Computed values

According to PBEsol+U, a Bi dopant on a Ge site (Bi(Ge)) (site 1 of 3) in SnGe3Si2N8 (space group Pm, no. 6) (1 out of 6) (remark: doubtful) has a net spin moment of the cell of 0.333 μB and a largest spin moment on one atom of 0.061 μB.

According to PBE, a neutral N vacancy (V(N)) (site 2 of 5) in Sc2In2GaN5 (space group Cm, no. 8) (simulation box of 30 atoms) has a net spin moment of the cell of 0.911 μB and a largest spin moment on one atom of 0.103 μB.

According to PBE0+D3(BJ)-ATM, C substituting for N in AlN (space group Fm-3m) (3.7% C) (remark: doubtful) has a net spin moment of the cell of 1 μB and a largest spin moment on one atom of 0.303 μB.

At the PBE level, a C dopant on a N site (C(N)) (next to 3 Ge) in ordered Ge1.5Si1.5N4 (space group P-6, no. 174) (1 out of 16) shows a net spin moment of the cell of 0.999 μB and a largest spin moment on one atom of 0.374 μB.

According to PBE, F substituting for O (next to 1 Fe and 2 Nb) in FeNbO4 (space group Cmmm) (1 in 24) (remark: doubtful) has a net spin moment of the cell of 0.043 μB and a largest spin moment on one atom of 3.705 μB.

At the PBE level, a neutral Zn vacancy (V(Zn)) in ordered Mg0.5Zn0.5O (space group R-3m, no. 166) (simulation box of 28 atoms) shows a net spin moment of the cell of 1.939 μB and a largest spin moment on one atom of 0.151 μB.

According to PBEsol, In substituting for Si (site 4 of 5) in GeSi5N8 (space group Pm) (1 in 10) (remark: doubtful: the moment doesn't fit the electron count, so bands are partly filled on this k-mesh) has a net spin moment of the cell of 0.667 μB and a largest spin moment on one atom of 0.134 μB.

According to PBE, a neutral In vacancy (V(In)) (site 2 of 5) in In5GaN6 (space group P3m1, no. 156) (simulation box of 36 atoms) has a net spin moment of the cell of 3.059 μB and a largest spin moment on one atom of 0.601 μB.